beta-Si3N4 in P63/m, Si on N's site next to a vacancy of N, charge -1, spin 1/2, on the N site with 3 Si at a mean 1.74 Å and the N site with 3 Si at a mean 1.74 Å, about C1 symmetry, nucleus: N with 3 Si at 1.71 to 1.76 Å, 1.76 Å from the atom with the most spin / r²SCAN on HSE06 geometries (remark: this charge is never the stable one) / CQ(¹⁴N): -2.50 MHz / integrated spin magnetization in the atom's Voronoi volume: 0.023 electrons